Simulation summary

Formula	Case	Method	Remark	Segregation energy from a substitutional site in bulk NiSi (negative if bound) [eV]
P_Ni substitutional defect at the (110) twin boundary in MnP-type NiSi	solute on the roomiest Ni site, 0.68 nm² of boundary per solute atom	DFT (r2SCAN)	not checked against measurements	-0.10